Calculated properties

Q: What does LDA (SIESTA, on a learned potential's structure, single-ζ) give for the Mo Σ13(320) grain boundary with substitutional S at the tight site in a 2-fold supercell?
A: The specific resistance is 0.7459 fΩ m².

Q: What does r²SCAN (our DFT code, on a learned potential's structure, lead ang: 27) give for a Σ7 twist (0001) grain boundary in Ru with its tight atom taken out?
A: The specific resistance is 0.6184 fΩ m².

Task: estimate the LDA (SIESTA, on a learned potential's structure, single-ζ) result for a Σ5 (210) coincidence site lattice (CSL) boundary in Cu.
Answer: specific resistance 0.1403 fΩ m²

Q: What does LDA (CP2K, on a learned potential's structure) give for a Σ13(320) molybdenum grain boundary in its second structural variant?
A: The specific resistance is 0.6312 fΩ m².